GGA-PBEsol predicts that LaIrPt (space group No. 187) (remark: without LO-TO splitting) has a highest-frequency Γ mode without LO–TO splitting of 217 cm⁻¹. r²SCAN gives BeMg3Se2Te2 (space group No. 25) (remark: without LO-TO splitting) a highest-frequency Γ mode without LO–TO splitting of 454 cm⁻¹. r²SCAN predicts that Cs2PbBr4 (space group C2/m) (-1% biaxial strain in the (010) plane) (remark: without LO-TO splitting) has a highest-frequency Γ mode without LO–TO splitting of 127 cm⁻¹. r²SCAN predicts that Ga2Al3N3P2 (space group No. 160) (pressurized to 2.5 GPa) (remark: without LO-TO splitting) has a highest-frequency Γ mode without LO–TO splitting of 746 cm⁻¹.